Formula, Space group, System, Theory, Volume per atom [Å³ per atom]
WReS2Te2, P-6m2, at 6 GPa, PBE+D3(BJ), 18.4